HfAu5 [C2/m], neutral Au vacancy (site 3 of 3), 36-atom cell by HSE → density of states within about 0.4 eV of the Fermi energy 0.357 states/eV per atom